| formula | case | functional | remark | result |
|---|---|---|---|---|
| aqueous cleavage of the Ge-Ge bond of GeH2-Ge on an edge of a ten-atom cage cut from germanium and capped with H, as on a (100) face (a cluster model of germanium) by HF2⁻ | 3 extra explicit H2O, [etchant] = 1 M, direct route, no adduct | r2SCAN-D4/SMD//B3LYP-D4 | this method missed its lab check | Gibbs energy change ΔG for forming the prereaction complex from the separated reactants at 25 °C 23.9 kJ/mol; intermediate free energy referenced to the free reactants (bond broken, entering group bonded to the centre, 25 °C) 125.3 kJ/mol; ΔG(separated reactants → TS2) at 25 °C (H transfer) 127.9 kJ/mol; relative Gibbs energy of the post-reaction complex (25 °C, separated reactants as zero) 45.2 kJ/mol |
| aqueous cleavage of the Si-N bond of Si(OPO(OH)2)(OH)2-NHSiH3 (a cluster model of nitride in phosphoric acid) by F⁻ with NH4⁺ | microsolvated by 3 additional H2O, c(preassociated etchant) = 1 mol/L, associative path | ωB97M-V/SMD//B3LYP-D4 | this method missed its lab check | Gibbs energy change ΔG for forming the prereaction complex from the separated reactants at 25 °C -28.1 kJ/mol; G_rel of the 1st TS (forming Si–F bond, 25 °C, zero at separated reactants) 9.1 kJ/mol; ΔG(INT) vs. separated reactants (adduct, 25 °C) -49.7 kJ/mol; relative free energy of TS2 at 25 °C (Si-N cleavage, separated reactants taken as zero) -42.1 kJ/mol; relative Gibbs energy of the post-reaction complex (25 °C, separated reactants as zero) -53.8 kJ/mol |
| aqueous-phase silicon–oxygen bond scission by H3PO4 in silicon oxynitride modeled as the SiF3-OSi(NH2)3 cluster | microsolvated by 3 extra waters, 1 mol/L etchant, associative route | ωB97M-V/SMD//B3LYP-D4 | this method missed its lab check | Gibbs energy change ΔG for forming the prereaction complex from the separated reactants at 25 °C -3.2 kJ/mol; ΔG for forming the first intermediate, an adduct, from the separate reactants at 25 °C -26.9 kJ/mol; Gibbs free energy change ΔG on going from the separated reactants to the second TS (Si–O bond formation) at 25 °C -1.2 kJ/mol; ΔG(IM2) relative to isolated reactants (adduct, T = 25 °C) -26.8 kJ/mol; ΔG(TS3, 2 H transfers) vs. separated reactants at 25 °C -19.4 kJ/mol; Gibbs energy of the third reaction intermediate (adduct) minus the summed Gibbs energies of the individual reactants at 25 °C -33.4 kJ/mol |
| aqueous reaction between the HF2⁻ anion and Si(SiH3)3-H (a cluster analogue of silicon) that breaks the Si–H bond | A-type (associative) path, +1 explicit H2O, 1 M etchant | ωB97M-V/C-PCM//B3LYP-D4 | this method missed its lab check; with so few waters the separated reactants lie too high, so the etchant seems too reactive | Gibbs energy change ΔG for forming the prereaction complex from the separated reactants at 25 °C 37.3 kJ/mol; G_rel of the 1st TS (forming Si–F bond, 25 °C, zero at separated reactants) 66.2 kJ/mol; ΔG(INT) vs. separated reactants (adduct, 25 °C) 62.2 kJ/mol; relative Gibbs energy of the post-reaction complex (25 °C, separated reactants as zero) -36.6 kJ/mol |
| aqueous-phase scission of the silicon–nitrogen bond in SiF3-NHSi(CH3)3 (a molecular model for SiCN) by the HF2⁻ ion | microsolvated by 3 extra waters, 1 mol/L etchant, associative route | ωB97M-V/SMD//B3LYP-D4 | this method missed its lab check | Gibbs energy change ΔG for forming the prereaction complex from the separated reactants at 25 °C 31.7 kJ/mol; ΔG for forming the first intermediate, an adduct, from the separate reactants at 25 °C -12.9 kJ/mol; Gibbs free energy change from the isolated reactants to the second transition state (involving 2 H transfers) at 25 °C 7.2 kJ/mol; ΔG(IM2) relative to isolated reactants (adduct, T = 25 °C) -16.1 kJ/mol; Gibbs free energy of TS3 (Si-O bond formation) relative to the separated reactants at 25 °C -14.2 kJ/mol; Gibbs energy of the third reaction intermediate (adduct) minus the summed Gibbs energies of the individual reactants at 25 °C -47.5 kJ/mol |
| aqueous cleavage of the Si-H bond of Si-H at a corner of a ten-atom cage cut from silicon and capped with H, as on a (111) face (a cluster model of silicon) by HF2⁻ with NH4⁺ | microsolvated by 3 additional H2O, c(preassociated etchant) = 1 mol/L, direct path without an adduct | ωB97M-V/SMD//B3LYP-D4 | this method missed its lab check | Gibbs energy change ΔG for forming the prereaction complex from the separated reactants at 25 °C 29.7 kJ/mol; free energy change at 25 °C from the separate reactants to the transition state for Si-F bond making, Si-H bond breaking and H transfer 125.2 kJ/mol; relative Gibbs energy of the post-reaction complex (25 °C, separated reactants as zero) -7.7 kJ/mol |
| cleavage of the Ga–N bond by H2SO4 in water for the Ga(OH)2(H2O)-NHGa(OH)2(H2O) cluster model of GaN | 3 more waters included explicitly, 1 mol dm⁻³ etchant with its components already associated, metal first takes up the new ligand | ωB97M-V/C-PCM//B3LYP-D4 | this method missed its lab check; includes the metal's uptake of water; the metal may hold too few waters; forms with a further bridge, which can be much lower, were left out | Gibbs energy change ΔG for forming the prereaction complex from the separated reactants at 25 °C -58.5 kJ/mol; G_rel of the 1st TS (forming Ga–O bond, 25 °C, zero at separated reactants) -41.9 kJ/mol; relative Gibbs energy ΔG of the intermediate (bond uncleaved, incoming non-water group bound to the metal, 25 °C, separated reactants as zero) -98.2 kJ/mol; relative Gibbs energy of the post-reaction complex (25 °C, separated reactants as zero) -105.7 kJ/mol |
| the aqueous cleavage of the Si-H bond of Si(OH)3-H by acid hydrolysis with H3O⁺ | 3 further explicit waters, etchant at 1 mol/L, associative path | ωB97M-V/C-PCM//B3LYP-D4 | this method missed its lab check; probably too high, as the hydronium must stay beside the bond | Gibbs energy change ΔG for forming the prereaction complex from the separated reactants at 25 °C 27.5 kJ/mol; ΔG for forming the first intermediate, an adduct, from the separate reactants at 25 °C 62.2 kJ/mol; ΔG(IM2) relative to isolated reactants (adduct, T = 25 °C) 66.5 kJ/mol; Gibbs energy of the third transition state relative to the separated reactants (Si-H breaks and 2 H transfers, 25 °C) 123.6 kJ/mol |
| aqueous-phase scission of the silicon–germanium bond in Si(OH)3-Ge(GeH3)3 (a molecular model for SiGe) by the HF2⁻ ion | microsolvated by 3 extra waters, 1 mol/L etchant, associative route | r2SCAN-D4/SMD//B3LYP-D4 | this method missed its lab check | Gibbs energy change ΔG for forming the prereaction complex from the separated reactants at 25 °C -6.1 kJ/mol; G_rel of the 1st TS (forming Si–F bond, 25 °C, zero at separated reactants) 49.1 kJ/mol; ΔG for forming the first intermediate, an adduct, from the separate reactants at 25 °C 21.7 kJ/mol; relative free energy of TS2 at 25 °C (Si-Ge cleavage, separated reactants taken as zero) 17.9 kJ/mol; relative Gibbs energy ΔG of INT2 (bond cleaved, incoming group bound to the central atom, 25 °C, separated reactants as zero) -21.8 kJ/mol; ΔG(TS3, 3 H transfers) vs. separated reactants at 25 °C -4.3 kJ/mol |
| the aqueous cleavage of the Si-Si bond of Si(OH)3-Si(SiH3)(GeH3)2 (a cluster model of SiGe) by F⁻ | 3 further explicit waters, etchant at 1 mol/L, associative path | PBE0-D3(BJ)/SMD//B3LYP-D4 | this method missed its lab check | Gibbs energy change ΔG for forming the prereaction complex from the separated reactants at 25 °C 10.0 kJ/mol; G_rel of the 1st TS (forming Si–F bond, 25 °C, zero at separated reactants) 44.0 kJ/mol; ΔG for forming the first intermediate, an adduct, from the separate reactants at 25 °C 28.9 kJ/mol; Gibbs energy change from the separated reactants to transition state 2 (Si–Si bond scission) at 25 °C 33.5 kJ/mol; relative Gibbs energy ΔG of INT2 (bond cleaved, incoming group bound to the central atom, 25 °C, separated reactants as zero) -8.1 kJ/mol; free energy of the H-transfer transition state TS3 relative to the isolated reactants at 25 °C 9.0 kJ/mol |
| reaction SiF3-OAl(OH)2(H2O) + H2O (aqueous Si–O cleavage, Al silicate cluster model) | 3 additional explicit water molecules, pure water, associative mechanism | LC-ωPBE-D3(BJ)/SMD//B3LYP-D4 | this method missed its lab check; includes the metal's uptake of water; the metal may hold too few waters; forms with a further bridge, which can be much lower, were left out | Gibbs energy change ΔG for forming the prereaction complex from the separated reactants at 25 °C -18.0 kJ/mol; ΔG at 25 °C from the separated reactants to the first transition state (Si–O bond formation with hydrogen transfer) 11.3 kJ/mol; ΔG for forming the first intermediate, an adduct, from the separate reactants at 25 °C -14.0 kJ/mol; ΔG(separated reactants → TS2) at 25 °C (H transfer) 10.9 kJ/mol; ΔG(IM2) relative to isolated reactants (adduct, T = 25 °C) 5.6 kJ/mol; ΔG‡ for Si-O bond cleavage via TS3 measured from the separated reactants at 25 °C 27.7 kJ/mol |
| cleavage of the Sc–N bond by HF in water for the Sc(OH)F(H2O)-NHSc(OH)2(H2O) cluster model of ScN | 3 extra explicit H2O, [etchant] = 1 M, incoming ligand coordinates to the metal first | ωB97M-V/C-PCM//B3LYP-D4 | this method missed its lab check; includes the metal's uptake of water; the metal may hold too few waters; forms with a further bridge, which can be much lower, were left out | Gibbs energy change ΔG for forming the prereaction complex from the separated reactants at 25 °C -123.4 kJ/mol; G_rel of the 1st TS (forming Sc–F bond, 25 °C, zero at separated reactants) -96.1 kJ/mol; relative Gibbs energy ΔG of the intermediate (bond uncleaved, incoming non-water group bound to the metal, 25 °C, separated reactants as zero) -148.3 kJ/mol; G(TS2) − G(separated reactants) for Sc–N bond breaking with H transfer at 25 °C -110.6 kJ/mol; relative Gibbs energy of the post-reaction complex (25 °C, separated reactants as zero) -221.7 kJ/mol |